DFT-r2SCAN predicts that the H_O substitution in the Ti$_3$AlC(001)/amorphous HfO$_2$/Ti$_3$AlC(001) sandwich (1.8 Å from the outermost atomic plane of the electrode at interface 1, coordinated by 1 Al and 2 Hf, 7.2×10¹³ cm⁻²) (remark: one site in one model; the oxide holds a little charge at the Fermi level; only its sign was checked against measurements) has a shift of the electron barrier (positive if the effective work function rises) of -0.04 eV.

LAK gives F on the O site of o-Hf$_{0.5}$Zr$_{0.5}$O$_2$ sandwiched between TiN(111) electrodes having 5.6 more O per nm² (o-Hf$_{0.5}$Zr$_{0.5}$O$_2$, interface 1, distance to outer electrode plane 3.8 Å, first shell 2 Hf + 1 Zr, 6.3×10¹³/cm²) (remark: one site in one model; the oxide holds a little charge at the Fermi level; only its sign was checked against measurements) a shift of the electron barrier (positive if the effective work function rises) of -0.10 eV.

DFT-HSE06 predicts that V_N in a TiN(001)/m-ZrO$_2$(010)/TiN(001) stack (at a depth of 4.2 Å into the electrode from interface 1, bonded to 6 Ti, 9.2×10¹³ cm⁻²) (remark: one site in one model; only its sign was checked against measurements) has a shift of the electron barrier (positive if the effective work function rises) of -0.01 eV.

LAK gives F in place of O in the a-SiO$_2$ stack between W(110) electrodes, with an added 1.8 O/nm² (3.0 Å from the outermost atomic plane of the electrode at interface 1, coordinated by 1 Si and 2 W, 8.8×10¹³ cm⁻²) (remark: one site in one model; the defect moves or rebonds away from this site; includes a wider rearrangement of the stack; only its sign was checked against measurements) a shift of the electron barrier (positive if the effective work function rises) of 0.18 eV.

DFT-r2SCAN gives an O vacancy in a stack of monoclinic HfO2(001) between TiN(111) electrodes (4.5 Å from the electrode's outer plane at interface 1, in the monoclinic HfO2, at a site bonded to 3 Hf, 6.3×10¹³ per cm²) (remark: one site in one model; only its sign was checked against measurements) a shift of the electron barrier (positive if the effective work function rises) of -0.03 eV.

DFT-r2SCAN gives interstitial H in a stack of orthorhombic Hf0.5Zr0.5O2 between W(001) electrodes with 6.0 more O per nm² (in the electrode's outer plane at interface 1, 7.5×10¹³ per cm²) (remark: one site in one model; only its sign was checked against measurements) a shift of the electron barrier (positive if the effective work function rises) of 0.00 eV.

DFT-HSE06 predicts that a vacancy on an O site in a stack of amorphous Ta$_2$O$_5$ with TiN(001) electrodes on both sides (2.1 Å from the outermost atomic plane of the electrode at interface 1, coordinated by 2 Ta and 1 Ti, 8.6×10¹³ cm⁻²) (remark: one site in one model; only its sign was checked against measurements) has a shift of the electron barrier (positive if the effective work function rises) of -0.16 eV.

DFT-PBEsol gives C on O's site in a stack of amorphous HfO2 between TaN(001) electrodes with 4.8 more O per nm² (2.0 Å from the electrode's outer plane at interface 1, at a site bonded to 2 Hf + 1 Ta, 8.0×10¹³ per cm²) (remark: one site in one model; only its sign was checked against measurements) a shift of the electron barrier (positive if the effective work function rises) of 0.08 eV.

DFT-PBEsol predicts that F in place of O in the a-SiO$_2$ stack between Mo(110) electrodes, with an added 1.8 O/nm² (3.2 Å from the electrode's outer plane at interface 1, in the amorphous SiO2, at a site bonded to 2 Mo + 1 Si, 8.9×10¹³ per cm²) (remark: one site in one model; the defect moves or rebonds away from this site; includes another atom's leaving its site; includes a wider rearrangement of the stack; only its sign was checked against measurements) has a shift of the electron barrier (positive if the effective work function rises) of 0.27 eV.

DFT-HSE06 gives interstitial C in a stack of amorphous SiO2 between Ru(0001) electrodes with 1.1 more O per nm² (1.0 Å from the electrode's outer plane at interface 1, 10.5×10¹³ per cm²) (remark: one site in one model; run without spin; only its sign was checked against measurements) a shift of the electron barrier (positive if the effective work function rises) of 0.13 eV.

DFT-r2SCAN predicts that interstitial H in a stack of monoclinic HfO2(010) between Mo(110) electrodes with 5.6 more O per nm² (1.6 angstrom from the electrode's outer atomic plane at interface no. 1, 9.4×10¹³ per square centimetre) (remark: one site in one model; only its sign was checked against measurements) has a shift of the electron barrier (positive if the effective work function rises) of 0.14 eV.

DFT-PBEsol predicts that the Mg_Al substitutional defect in an Mo(110)/amorphous Al$_2$O$_3$/Mo(110) metal-insulator-metal stack (interface 1, 2.9 Å from the electrode's outer plane, site bound to 4 O, 8.9×10¹³ /cm²) (remark: one site in one model; includes another atom's leaving its site; includes a wider rearrangement of the stack; another form of the defect shifts it differently; only its sign was checked against measurements) has a shift of the electron barrier (positive if the effective work function rises) of -0.15 eV.

LAK predicts that interstitial H in a stack of amorphous Al2O3 between TiN(001) electrodes with 5.2 more O per nm² (2.5 Å from the electrode's outer plane at interface 1, 8.6×10¹³ per cm²) (remark: one site in one model; only its sign was checked against measurements) has a shift of the electron barrier (positive if the effective work function rises) of -0.36 eV.

DFT-HSE06 predicts that an oxygen vacancy in an O-rich W(110)/a-Al$_2$O$_3$/W(110) stack (6.2 additional O per nm²) (1.4 Å from the outermost atomic plane of the electrode at interface 2, coordinated by 1 Al and 3 W, 8.8×10¹³ cm⁻²) (remark: one site in one model; only its sign was checked against measurements) has a shift of the electron barrier (positive if the effective work function rises) of -0.02 eV.

DFT-PBEsol predicts that interstitial oxygen in a stack of amorphous Al$_2$O$_3$ sandwiched between Ru(0001) electrodes (3.5 Å deep in the electrode from interface 1, areal density 10.5×10¹³ cm⁻²) (remark: one site in one model; only its sign was checked against measurements) has a shift of the electron barrier (positive if the effective work function rises) of -0.04 eV.